DFT results

adsorbate-free Ag(111), recoil ejection of Ag from the surface, kick along the outward normal to the Ag atom, which has 9 Ag-Ag bonds to the surface and is outermost, 0.86 nm² cell at 0 K, one trajectory after a recoil of 3.86 eV; r2SCAN molecular dynamics; upward displacement of the Ag atom at 21.95 fs: 0.57 Å; upward displacement of the Ag atom at 39.99 fs: 1.02 Å; upward displacement of the Ag atom at 63.16 fs: 1.55 Å; upward displacement of the Ag atom at 89.05 fs: 2.09 Å; upward displacement of the Ag atom at 113.88 fs: 2.53 Å; upward displacement of the Ag atom at 148.77 fs: 3.05 Å